Crystal & Symmetry & Functional & Lowest optical phonon at Γ (negative if imaginary) by HSE06 [cm⁻¹] & Highest phonon at Γ without the LO shift by HSE06 [cm⁻¹] & Lowest phonon among the waves that double the cell (negative if imaginary) by HSE06 [cm⁻¹] & Most imaginary phonon (negative, or 0 if there is none) by HSE06 [cm⁻¹] & Top of the phonon spectrum by HSE06 [cm⁻¹] & Mean phonon frequency by HSE06 [cm⁻¹] \\
\hline
hexagonal ZrSn$_{2}$ & P6$_{2}$22, no. 180 & harmonic phonons in HSE06 (as a correction to r2SCAN's) & 65 & 196 & 40 & 0 & 211 & 130 \\